At the hybrid DFT (HSE06) level, MgZnHg2S4 (Cm) shows a CBM effective mass of 0.15 m_e.

According to PET-MAD-S 1.6 (machine-learned potential), Ba3NiO4 (I4/mmm) has a shear modulus (VRH average) of 32.89 GPa, a Young's modulus (Voigt–Reuss–Hill average) of 88.01 GPa, an elastic constant C11 of 197.4 GPa, an elastic constant C12 of 103.1 GPa, an elastic constant C13 of 39.09 GPa and an elastic constant C33 of 114.5 GPa.

At the TASK level, rhombohedral AcKSe2 (R-3m) (-3% biaxial strain in the (0001) plane) shows a computed energy gap of 3.81 eV.

According to Stillinger-Weber (force field), monoclinic ordered Zn0.75Cd0.25S0.5Se0.5 (Cm) has an atomic volume of 22.6 A^3/atom.

At the DFT (r2SCAN) level, orthorhombic ordered Ga0.125Al0.875N (Cmmm) (+2% biaxial strain in the (001) plane, other dimensions held) shows a nearest-neighbor distance averaged over all atoms of 2.041 angstrom, a minimum first-shell distance around Al of 2.016 angstrom and a largest Al–ligand distance in the first coordination shell of 2.089 angstrom.

At the DFT (r2SCAN) level, hexagonal hafnium monosulfide (P6_3/mmc) shows a density of electronic states g(E) within roughly 0.4 eV on either side of the Fermi level of 0.319 states/eV per atom.

According to DFT (PBEsol), Ru3ZnSiGe (I4/mmm) has a unit-cell parameter a of 4.176 angstrom, a unit-cell edge length c of 17.90 angstrom, a density ρ of 9.986 g/cm3 and a nearest-neighbor distance averaged over all atoms of 2.517 angstrom.

At the DFT (LDA) level, tetragonal AuCu4 (I4/m) shows a density of electronic states g(E) within roughly 0.2 eV on either side of the Fermi level of 0.281 states/eV per atom.

According to hybrid DFT (HSE06), monoclinic AgF5Fr (C2/m) has an atomic volume of 19.5 A^3/atom.

According to optPBE-vdW, Ir10CoNi (I4/mmm) has a density of electronic states g(E) within roughly 0.4 eV on either side of the Fermi level of 1.182 states/eV per atom, a spin polarization around the Fermi energy of -9.05 %, a maximum local spin moment of 1.413 Bohr magnetons and a mixing energy relative to Ir5Ni and Ir5Co in the P4/mmm structure of 5.800 meV atom⁻¹.

At the GW (G0W0 from r²SCAN) level, MgHg2Be3S6 (Cm) shows a computed energy gap of 2.89 eV.

At the PET-MAD-S 1.6 (machine-learned potential) level, cubic BN3Ti4 (Pm-3m) shows an atomic volume of 10.0 A^3/atom.